BiInSe₃ in R3m, vacancy on the bismuth sublattice (V_{Bi}), under the most favorable growth conditions for the defect by r2SCAN+rVV10 with HSE06 band edges => formation energy with Fermi level in mid gap 0.52 eV
Bi₄V₂O₁₁ in P1̄, vacancy on the oxygen sublattice (v_{O}), 2i, frac. coords. 0.44 0.81 0.14, growth conditions minimizing the defect's E_form by r2SCAN with HSE06 band edges (remark: further charges may be stable) => formation energy with Fermi level in mid gap -0.31 eV
BaCa₂MgSi₂O₈ in P3̄, vacancy on the magnesium sublattice (V_{Mg}), under the most favorable growth conditions for the defect by r2SCAN with HSE06 band edges => formation energy with Fermi level in mid gap 0.07 eV
spodumene (LiAlSi₂O₆), vacancy on the oxygen sublattice (V_{O}), 8f (0.13, 0.27, 0.7), growth conditions giving the lowest defect formation energy by r2SCAN with HSE06 band edges (remark: further charges may be stable) => formation energy with Fermi level in mid gap 1.56 eV